Calculated properties

Si(110) with a chemisorbed chlorine overlayer, band of the Si-Cl stretch of Cl bonded to Si (one mode per cell) at the reacting site before the step SiCl2(g) + Cl* → SiCl3* (at a surface Si atom), 1.3 nm² cell by GGA-PBEsol -> harmonic wavenumber 545 cm-1
α-cristobalite SiO2(101) surface with 4.9 single silanol groups per nm², band of the antisymmetric C-H stretch of CH3 bonded to N (the lower in wavenumber of 2 such; 2 modes per cell) at the reacting site after the step O-H* + SiMe2(NMe2)2 → O-SiMe2(NMe2)* + HNMe2, 1.6 nm² cell by rev-vdW-DF2 (remark: such values missed their lab check in r2SCAN+rVV10; the product may have lower forms) -> harmonic wavenumber (intensity-weighted mean) 2958 cm-1